{"formula": "Ti2Mo8Ge3Si3", "sg": "P1", "case": "neutral Si vacancy (site 2 of 2), 32-atom cell, from the pure elements", "xc": "DFT-PBEsol", "remark": "doubtful: it relaxed to a cell whose proportions differ from the given one's by over 8%", "E_f [eV]": 3.52}
{"formula": "Al2Ga5As6Sb", "sg": "#8", "case": "neutral Ga antisite on the Al site (next to 4 As), 42-atom cell, from the pure elements", "xc": "DFT-HSE06", "E_f [eV]": 0.33}
{"formula": "KGeO6I", "sg": "P312", "case": "neutral O interstitial, 27-atom cell, from the pure elements", "xc": "DFT-r2SCAN", "E_f [eV]": 1.78}
{"formula": "Ti5TaSb2 (titanium tantalum antimonide)", "sg": "#115", "case": "neutral Ta antisite on the Ti site (site 1 of 2), 32-atom cell, from the pure elements", "xc": "PET-MAD-S 1.6 (machine-learned potential)", "E_f [eV]": 0.42}